{"compound": "orthorhombic ErWB4", "space_group": "Pbam, no. 55", "system": "temperature: 300, mass of: B, mass: 30.0", "method": "Boltzmann equation in r²SCAN, with B's mass set to 30", "Tr(κph)/3 at room temperature from the phonon Boltzmann equation at the r2SCAN level, with one atomic species assigned a different mass [W/mK]": 22.28, "maximum directional κL at room temperature from the r2SCAN phonon Boltzmann transport equation with one element's mass modified [W/mK]": 24.68, "lattice thermal conductivity along the least conductive direction at room temperature (BTE, r2SCAN, one element's atomic mass modified) [W/mK]": 19.54, "lattice thermal conductivity anisotropy κ_max/κ_min at room temperature with one element's mass changed (BTE, r2SCAN)": 1.26, "r2SCAN BTE isotope-pure κph at room temperature, averaged over directions, with one element assigned a different mass [W/mK]": 23.59, "average phonon linewidth-to-frequency ratio at room temperature from the r2SCAN Boltzmann transport equation with the mass of one element modified [%]": 0.38}
{"compound": "tetragonal HgCdTe2", "space_group": "I-42d, no. 122", "system": "temperature: 300, mass of: Hg, mass: 112.4", "method": "Boltzmann equation in r²SCAN, with Hg's mass set to 112.4", "Tr(κph)/3 at room temperature from the phonon Boltzmann equation at the r2SCAN level, with one atomic species assigned a different mass [W/mK]": 1.27, "maximum directional κL at room temperature from the r2SCAN phonon Boltzmann transport equation with one element's mass modified [W/mK]": 1.40, "lattice thermal conductivity along the least conductive direction at room temperature (BTE, r2SCAN, one element's atomic mass modified) [W/mK]": 1.21, "lattice thermal conductivity anisotropy κ_max/κ_min at room temperature with one element's mass changed (BTE, r2SCAN)": 1.16, "r2SCAN BTE isotope-pure κph at room temperature, averaged over directions, with one element assigned a different mass [W/mK]": 1.27, "average phonon linewidth-to-frequency ratio at room temperature from the r2SCAN Boltzmann transport equation with the mass of one element modified [%]": 6.18}
{"compound": "delafossite CuAlO2", "space_group": "R-3m, no. 166", "system": "temperature: 300, mass of: Cu, mass: 197.0", "method": "Boltzmann equation in r²SCAN, with Cu's mass set to 197", "Tr(κph)/3 at room temperature from the phonon Boltzmann equation at the r2SCAN level, with one atomic species assigned a different mass [W/mK]": 61.20, "maximum directional κL at room temperature from the r2SCAN phonon Boltzmann transport equation with one element's mass modified [W/mK]": 74.93, "lattice thermal conductivity along the least conductive direction at room temperature (BTE, r2SCAN, one element's atomic mass modified) [W/mK]": 54.34, "lattice thermal conductivity anisotropy κ_max/κ_min at room temperature with one element's mass changed (BTE, r2SCAN)": 1.38, "r2SCAN BTE isotope-pure κph at room temperature, averaged over directions, with one element assigned a different mass [W/mK]": 63.97, "average phonon linewidth-to-frequency ratio at room temperature from the r2SCAN Boltzmann transport equation with the mass of one element modified [%]": 1.97}
{"compound": "cubic NiGeS", "space_group": "P213, no. 198", "system": "temperature: 300, mass of: Ni, mass: 106.4", "method": "Boltzmann equation in r²SCAN+rVV10, with Ni's mass set to 106.4", "Tr(κph)/3 at room temperature from the phonon Boltzmann equation at the r2SCAN level, with one atomic species assigned a different mass [W/mK]": 21.00, "maximum directional κL at room temperature from the r2SCAN phonon Boltzmann transport equation with one element's mass modified [W/mK]": 21.00, "lattice thermal conductivity along the least conductive direction at room temperature (BTE, r2SCAN, one element's atomic mass modified) [W/mK]": 21.00, "lattice thermal conductivity anisotropy κ_max/κ_min at room temperature with one element's mass changed (BTE, r2SCAN)": 1.00, "r2SCAN BTE isotope-pure κph at room temperature, averaged over directions, with one element assigned a different mass [W/mK]": 22.39, "average phonon linewidth-to-frequency ratio at room temperature from the r2SCAN Boltzmann transport equation with the mass of one element modified [%]": 0.40}
{"compound": "tetragonal Li3Be3As2P", "space_group": "P4/nmm, no. 129", "system": "temperature: 300, mass of: P, mass: 74.9", "method": "Boltzmann equation in r²SCAN, with P's mass set to 74.9", "Tr(κph)/3 at room temperature from the phonon Boltzmann equation at the r2SCAN level, with one atomic species assigned a different mass [W/mK]": 7.76, "maximum directional κL at room temperature from the r2SCAN phonon Boltzmann transport equation with one element's mass modified [W/mK]": 9.67, "lattice thermal conductivity along the least conductive direction at room temperature (BTE, r2SCAN, one element's atomic mass modified) [W/mK]": 3.94, "lattice thermal conductivity anisotropy κ_max/κ_min at room temperature with one element's mass changed (BTE, r2SCAN)": 2.45, "r2SCAN BTE isotope-pure κph at room temperature, averaged over directions, with one element assigned a different mass [W/mK]": 7.79, "average phonon linewidth-to-frequency ratio at room temperature from the r2SCAN Boltzmann transport equation with the mass of one element modified [%]": 3.10}
{"compound": "zinc blende MgSe", "system": "temperature: 300, mass of: Mg, mass: 65.4", "method": "Boltzmann equation in r²SCAN, with Mg's mass set to 65.4", "Tr(κph)/3 at room temperature from the phonon Boltzmann equation at the r2SCAN level, with one atomic species assigned a different mass [W/mK]": 17.87, "maximum directional κL at room temperature from the r2SCAN phonon Boltzmann transport equation with one element's mass modified [W/mK]": 17.87, "lattice thermal conductivity along the least conductive direction at room temperature (BTE, r2SCAN, one element's atomic mass modified) [W/mK]": 17.87, "lattice thermal conductivity anisotropy κ_max/κ_min at room temperature with one element's mass changed (BTE, r2SCAN)": 1.00, "r2SCAN BTE isotope-pure κph at room temperature, averaged over directions, with one element assigned a different mass [W/mK]": 19.05, "average phonon linewidth-to-frequency ratio at room temperature from the r2SCAN Boltzmann transport equation with the mass of one element modified [%]": 0.83}
{"compound": "orthorhombic CdAl2SiN4", "space_group": "Pmn21, no. 31", "system": "temperature: 300, mass of: Al, mass: 69.7", "method": "Boltzmann equation in r²SCAN+rVV10, with Al's mass set to 69.7", "Tr(κph)/3 at room temperature from the phonon Boltzmann equation at the r2SCAN level, with one atomic species assigned a different mass [W/mK]": 47.86, "maximum directional κL at room temperature from the r2SCAN phonon Boltzmann transport equation with one element's mass modified [W/mK]": 51.44, "lattice thermal conductivity along the least conductive direction at room temperature (BTE, r2SCAN, one element's atomic mass modified) [W/mK]": 41.59, "lattice thermal conductivity anisotropy κ_max/κ_min at room temperature with one element's mass changed (BTE, r2SCAN)": 1.24, "r2SCAN BTE isotope-pure κph at room temperature, averaged over directions, with one element assigned a different mass [W/mK]": 49.26, "average phonon linewidth-to-frequency ratio at room temperature from the r2SCAN Boltzmann transport equation with the mass of one element modified [%]": 0.44}
{"compound": "tetragonal ZnSnN2", "space_group": "P-4m2, no. 115", "system": "temperature: 300, mass of: Zn, mass: 24.3", "method": "Boltzmann equation in r²SCAN+rVV10, with Zn's mass set to 24.3", "Tr(κph)/3 at room temperature from the phonon Boltzmann equation at the r2SCAN level, with one atomic species assigned a different mass [W/mK]": 79.61, "maximum directional κL at room temperature from the r2SCAN phonon Boltzmann transport equation with one element's mass modified [W/mK]": 87.67, "lattice thermal conductivity along the least conductive direction at room temperature (BTE, r2SCAN, one element's atomic mass modified) [W/mK]": 63.49, "lattice thermal conductivity anisotropy κ_max/κ_min at room temperature with one element's mass changed (BTE, r2SCAN)": 1.38, "r2SCAN BTE isotope-pure κph at room temperature, averaged over directions, with one element assigned a different mass [W/mK]": 95.10, "average phonon linewidth-to-frequency ratio at room temperature from the r2SCAN Boltzmann transport equation with the mass of one element modified [%]": 0.51}